Simulation summary

| Compound | Space group | Theory | Result |
|---|---|---|---|
| K2NiF4-type Sr₂MoO₄ | - | PBEsol+DMFT at 600 K | magnetic-ion share of the DOS at whichever edge of that gap has the smaller share 0.00 % |
| In3SnO6 | R-3 | DFT (r2SCAN) | compression modulus 152 GPa |
| FeNiAl2 | Fm-3m | DFT (r2SCAN) | ρ_calc 5.91 g cm⁻³; formation energy with respect to competing phases 36 meV/atom; cohesive energy E_c 4.57 eV per atom; density of states at the Fermi level 0.31 per eV per atom |
| Cu3Ge2Sb5 | P1 | r²SCAN+rVV10 | ρ_calc 6.78 g cm⁻³; formation energy with respect to competing phases 39 meV/atom; cohesive energy E_c 3.41 eV per atom; density of states at the Fermi level 0.16 per eV per atom |